crystal & space group & system & method & remark & configurational energy (R-3m ordering taken as zero) [meV atom⁻¹] \\
\hline
ordered Sc0.5Ga0.5N & P4/mmm & - & revPBE & doubtful: it includes the strain energy of another functional's geometry & 43.57 \\
AuAg & Imma & - & r2SCAN & doubtful: it includes the strain energy of another functional's geometry & -10.48 \\
ordered Hf0.5Zr0.5C & Fd-3m & - & r2SCAN & doubtful: it includes the strain energy of another functional's geometry & -0.014 \\
C1 N1 Zr2 & Imma & - & WC & doubtful: it includes the strain energy of another functional's geometry & -1.414 \\
Co1 Fe1 & Fd-3m & - & r2SCAN & doubtful: it includes the strain energy of another functional's geometry & 23.93 \\
ordered PbSe0.5Te0.5 & P4/mmm & P2/m order with 67% unlike pairs & HSE06 & doubtful: it includes the strain energy of another functional's geometry & 26.41 \\
ordered Mg0.5Zn0.5Se & Fd-3m & - & LDA & - & -0.023 \\
ordered Sn0.5Ge0.5Te & Fd-3m & - & LDA & - & 0.066 \\
Nb2CN & Fd-3m & - & r2SCAN & doubtful: it includes the strain energy of another functional's geometry & 9.169 \\
MgZnO2 & Imma & - & SevenNet-l3i5 (machine-learned potential) & - & 0.210 \\
Co1 Ni1 & Fd-3m & - & LDA & doubtful: it includes the strain energy of another functional's geometry & -0.693 \\
Sn2SSe & P4/mmm & - & PET-OMat-S (machine-learned potential) & - & 9.568 \\
Co1 Cu1 & Fd-3m & - & PBEsol & doubtful & -8.083 \\
lithium indium ditelluride (LiInTe2) & Imma & - & r2SCAN & doubtful: it includes the strain energy of another functional's geometry & 34.11 \\
Ru1 W1 & Fd-3m & - & MACE-MPA-0 (machine-learned potential) & - & -5.136 \\
Al1 Mg1 & Imma & - & AM05 & doubtful: it includes the strain energy of another functional's geometry & -17.30 \\
Co1 Rh1 & P4/mmm & - & MACE-MPA-0 (machine-learned potential) & - & -13.72 \\
C2 Nb1 V1 & P4/mmm & - & PET-OMAD-S (machine-learned potential) & - & 34.60 \\
TiTaC2 & P4/mmm & - & RPBE & doubtful: it includes the strain energy of another functional's geometry & -9.734 \\
Tl2ClBr & P4/mmm & - & PET-OMAD-S (machine-learned potential) & - & 6.272 \\
ordered Mg0.5Cd0.25Zn0.25O & C2 & - & PBEsol & - & 14.53 \\
Fe1 Ni1 O2 & Imma & - & LDA & doubtful: it includes the strain energy of another functional's geometry & 4.565 \\
Ca1 Mg1 & Pm-3m & - & MACE-MPA-0 (machine-learned potential) & - & -137.8 \\
Fe1 Ru1 & Fd-3m & - & LDA & not the ground state; doubtful & 6.162 \\